Simulation summary

When the (11-20) surface of LiBeAs in P63mc (9.6 Å film) is calculated with r2SCAN+D4, the electron affinity is 3.13 eV.
When a free-standing 2D crystal of AsSeCl in C2/m (N = 2 layers) is calculated with HSE12, the electron affinity is 4.64 eV.